Calculated properties

Calculations on Na<sub>4</sub>SnS<sub>4</sub> [P-42<sub>1</sub>c, #114] with r2SCAN yield a calculated E<sub>g</sub>^dir of 2.64 eV. Calculations on MgF<sub>2</sub> [I4<sub>1</sub>/amd, #141] with r2SCAN+D3 yield a calculated E<sub>g</sub>^dir of 8.45 eV. Experimentally, MgF2 (P42/mnm) has a band gap of 12.0 eV. With r2SCAN, we obtain for Cs<sub>2</sub>MnPF [P4/nmm, #129] a calculated E<sub>g</sub>^dir of 0.74 eV. Calculations on Th<sub>3</sub>Ni<sub>3</sub>Sb<sub>4</sub> [I-43d, #220] with HSE06 yield a calculated E<sub>g</sub>^dir of 1.19 eV. Calculations on KTaSe<sub>3</sub> [Pna2<sub>1</sub>, #33] with HSE06 yield a calculated E<sub>g</sub>^dir of 0.18 eV. With HSE06, we obtain for SrI<sub>2</sub> [Pnnm, #58] a calculated E<sub>g</sub>^dir of 4.83 eV. With HSE06, we obtain for rhombohedral KAsF<sub>6</sub> a calculated E<sub>g</sub>^dir of 8.11 eV, a calculated density of 3.13 g cm⁻³ and a ΔE vs. competing phases of -232 meV per atom. Calculations on HfTeSe [C2/m] with HSE06 yield a calculated E<sub>g</sub>^dir of 0.56 eV. Calculations on Li<sub>3</sub>LaSb<sub>2</sub> [P-3m1, #164] with HSE06 yield a calculated E<sub>g</sub>^dir of 1.15 eV. With HSE06, we obtain for CsOH [Pnma] a calculated E<sub>g</sub>^dir of 5.56 eV. With HSE06, we obtain for KBiTi<sub>2</sub>O<sub>6</sub> [I4mm, #107] a calculated E<sub>g</sub>^dir of 4.11 eV. Experiment gives K0.5Bi0.5TiO3 (alloy, P4mm) an optical gap of 3.01 eV (ceramic, direct, (αhν)^2 plot, UV-visible Tauc plot). With HSE06, we obtain for ilmenite-type KSbO<sub>3</sub> a calculated E<sub>g</sub>^dir of 4.59 eV. Calculations on Li<sub>3</sub>NbO<sub>4</sub> [P6<sub>3</sub>/mmc, #194] with r2SCAN yield a calculated E<sub>g</sub>^dir of 4.15 eV. Calculations on BaCdAsF [P4/nmm] with r2SCAN yield a calculated E<sub>g</sub>^dir of 1.32 eV. With HSE06, we obtain for GeH2Cl2 [Cmc21] a calculated E<sub>g</sub>^dir of 6.13 eV. With HSE06, we obtain for MgI2O8 [P2] a calculated E<sub>g</sub>^dir of 3.07 eV. Calculations on CsMgH3 [R-3m] with HSE06 yield a calculated E<sub>g</sub>^dir of 4.26 eV. With HSE06, we obtain for RhVO<sub>4</sub> [Cmcm, #63] a calculated E<sub>g</sub>^dir of 2.36 eV. Calculations on MoReO<sub>4</sub>Cl<sub>2</sub> [P2<sub>1</sub>/m, #11] with r2SCAN+rVV10 yield a calculated E<sub>g</sub>^dir of 0.34 eV. With PBE0, we obtain for BiF4K [P21, monoclinic] a calculated E<sub>g</sub>^dir of 7.49 eV and a calculated density of 5.33 g cm⁻³. Calculations on ScTaN2 [P63/mmc] with HSE06 yield a calculated E<sub>g</sub>^dir of 0.33 eV. With HSE06, we obtain for Ba<sub>2</sub>LaBiO<sub>6</sub> [R-3, #148] a calculated E<sub>g</sub>^dir of 3.99 eV, a calculated density of 7.07 g cm⁻³ and a ΔE vs. competing phases of -71 meV per atom. When Ba2LaBiO6 (monoclinic double perovskite, C2/m) is measured, the optical gap is 1.77 eV (powder, diffuse reflectance). With HSE06, we obtain for HgO [Cmcm, #63] a calculated E<sub>g</sub>^dir of 3.07 eV. With r2SCAN, we obtain for BaAlReO<sub>6</sub> [P312, #149] (spin polarization neglected) a calculated E<sub>g</sub>^dir of 2.18 eV. Calculations on CaThF<sub>6</sub> [Cmme, #67] with r2SCAN yield a calculated E<sub>g</sub>^dir of 7.46 eV. Calculations on Fe<sub>2</sub>TiCl<sub>6</sub> [C2/m, #12] with r2SCAN+U+rVV10 yield a calculated E<sub>g</sub>^dir of 1.35 eV. With HSE06, we obtain for CsTlCl<sub>4</sub> [I4<sub>1</sub>/a, #88] a calculated E<sub>g</sub>^dir of 3.97 eV. With HSE06, we obtain for RbLaO<sub>2</sub> [R-3m, #166] a calculated E<sub>g</sub>^dir of 4.86 eV. With PBE, we obtain for Cs<sub>2</sub>BeSiS<sub>4</sub> [Fddd, #70] a calculated E<sub>g</sub>^dir of 3.43 eV. Calculations on Hf<sub>7</sub>O<sub>8</sub>N<sub>4</sub> [P1, #1] with HSE06 yield a calculated E<sub>g</sub>^dir of 4.64 eV. With HSE06, we obtain for Ba<sub>2</sub>TiO<sub>4</sub> [I4/mmm, #139] a calculated E<sub>g</sub>^dir of 3.47 eV. Calculations on La<sub>2</sub>O<sub>2</sub>Se [P-3m1, #164] with HSE06 yield a calculated E<sub>g</sub>^dir of 3.65 eV.